First-principles data

| formula | space group | case | method | result |
|---|---|---|---|---|
| CsLiZnS2 | I-4m2 | - | hybrid DFT (HSE06) | theoretical least direct gap 3.75 eV; theoretical band gap with spin-orbit coupling 3.72 eV |
| C₁₀H₆Cl₂N₂O₂ | P2₁/c | - | r²SCAN+rVV10 | hole mass (along b) 1.2 m_e; hole mass (along a) 5.7 m_e |
| BaGeZn | P6₃/mmc | - | DFT (r2SCAN) | states at the Fermi level 0.17 per eV per atom |
| Al₄Mn₁₃O₂₈Sb₂Si₂ | C2/m | 121Sb Mössbauer parameters | DFT (r2SCAN) | isomer shift against InSb (Sb) 7.50 mm/s; quadrupole coupling (Sb) 2.55 mm/s; field gradient Vzz (Sb) -5.81 ×10²¹ V/m² |
| AlGe₄Pt₃Sr₂ | P-4m2 | - | DFT (r2SCAN) | quadrupole coupling size (Al) 5.83 MHz; highest NQR line (Al) 1.75 MHz |
| AgCuF₆ | P312 | - | DFT (r2SCAN) | site moments (Ag) 0.83 μB; site moments (Cu) -1.05 μB; site moments (F) 0.03 μB |
| Y3Ag2Al7 | R-3m | - | DFT (r2SCAN) | formation energy -0.50 eV per atom |
| Al₃Co₂CuZr₃ | P-62m | - | DFT (r2SCAN) | largest spin moment within a sphere 1.22 μB; mean spin splitting in the top 1 eV of filled states 0.011 eV; mean spin splitting in the bottom 1 eV of empty states 0.019 eV; largest spin polarisation of a current 0.0 %; best other order less best altermagnet 29 meV per magnetic atom |
| C₁₂H₉Cl₅FeN₃P₃ | P2₁/m | - | r²SCAN+rVV10 | mean electron effective mass 5.80 electron masses |
| AlMg₅Y₆ | Cmmm | - | DFT (r2SCAN) | mean Bader basin volume (Y) 22.4 Å³; mean Bader basin volume (Mg) 29.1 Å³; mean Bader basin volume (Al) 42.4 Å³ |
| C₉H₅ClN₂OS | P-1 | - | r²SCAN+rVV10 | energy above hull 361 meV/atom; cohesive energy 5.16 eV/atom; density 1.67 g/cm³ |
| AgCl₈H₂Pu | P-1 | - | hybrid DFT (HSE06) | theoretical least direct gap 1.41 eV |
| Fr5H3Br2 | C2/m | - | DFT (r2SCAN) | r2SCAN gap without the coupling 2.91 eV |
| Co₂Fe₃ | R-3m | - | DFT (r2SCAN) | states at the Fermi level per eV per atom of its element (Fe 3d) 0.37; states at the Fermi level per eV per atom of its element (Co 3d) 0.28 |
| GaGeZr | Cmcm | - | DFT (r2SCAN) | wavelength (dip in reflectance) 720 nm; reflectance (dip in reflectance) 48 % |
| α-CdO₄S | - | - | DFT (r2SCAN) | electrons per atom (filled shells, Cd 4d) 10; band centre from the valence band top (filled shells, Cd 4d) -5.99 eV; electrons per atom (filled shells, S 3p) 1.2; band centre from the valence band top (filled shells, S 3p) -6.05 eV; electrons per atom (filled shells, O 2p) 5.0; band centre from the valence band top (filled shells, O 2p) -2.89 eV |
| Sc8As3Se4 | C2/m | - | DFT (r2SCAN) | resistivity times mean free path along worst axis 28.7 ×10⁻¹⁶ Ω m² |
| Al₂CuZn₆ | C2/m | - | DFT (r2SCAN) | plasma frequency 6.49 eV; rms Fermi velocity 10.0 ×10⁵ m/s; resistivity times mean free path 12.7 ×10⁻¹⁶ Ω m²; lowest plasma frequency 6.30 eV; highest plasma frequency 6.86 eV; resistivity times mean free path along best axis 12.1 ×10⁻¹⁶ Ω m² |
| Au₄Ba₂CaSn₃ | P-4m2 | - | DFT (r2SCAN) | absorption of a small sphere in water (400 to 700 nm) 19 μm²/μm³; absorption of a small sphere in water (700 to 1350 nm) 7.1 μm²/μm³ |
| C6H12CaO14P2 | P-1 | - | hybrid DFT (HSE06) | theoretical band gap 4.73 eV |
| PtY₃ | Pnma | - | DFT (r2SCAN) | volume 28.0 Å³ per atom |
| BiMgRu | I4/mmm | - | DFT (r2SCAN) | interband ε2 (0.5 eV) 7.1; interband ε2 (0.75 eV) 6.2; interband ε2 (1 eV) 11; interband ε2 (1.25 eV) 17; interband ε2 (1.5 eV) 16; interband ε2 (2 eV) 24 |
| IrGe2 | C2/m | - | DFT (r2SCAN) | wavelength (dip in reflectance) 700 nm; reflectance (dip in reflectance) 44 % |
| SrFe₂(PO₄)₂·2H₂O | C2/m | - | r²SCAN+U shifted to the HSE06 gap | onset of direct absorption at 1 per μm 5.40 eV; theoretical onset above band gap 1.26 eV; onset of direct absorption at 10 per μm 6.29 eV; direct absorption at 589 nm 0.00 per μm; efficiency of an ideal solar cell 0.5 μm thick by direct absorption 0.0 % |
| Fr3RbF4 | Cmmm | - | DFT (r2SCAN) | mean electron effective mass 0.37 electron masses |
| Au₂Br₇Cs₃ | I4/mmm | - | r²SCAN+rVV10 | theoretical band gap 0.00 eV |
| Ba₃SeTe₂ | Immm | - | hybrid DFT (HSE06) | theoretical band gap 2.35 eV |
| Cu₃LaPd₉ | C2/m | - | DFT (r2SCAN) | formation energy -0.32 eV per atom |
| ordered HfNiPdIn₀.₅Al₀.₅ | P-4m2 | - | DFT (r2SCAN) | mean Bader basin volume (Hf) 13.2 Å³; mean Bader basin volume (Ni) 16.1 Å³; mean Bader basin volume (Pd) 20.5 Å³; mean Bader basin volume (In) 17.5 Å³; mean Bader basin volume (Al) 9.1 Å³ |
| NH4InI3 | Pmm2 | - | r²SCAN+rVV10 | interband ε2 (3 eV) 2.7; interband ε2 (5 eV) 3.6 |
| C₂Hf₃NbSn₂ | P3m1 | - | DFT (r2SCAN) | nearest neighbours (Nb–C) 2.25 Å; nearest neighbours (Hf–C) 2.26 Å; nearest neighbours (Nb–Sn) 2.98 Å; nearest neighbours (Hf–Sn) 3.05 Å |
| hollandite-type Ir₄KO₈ | C2/m | - | DFT (r2SCAN) | largest spin moment within a sphere 0.31 μB |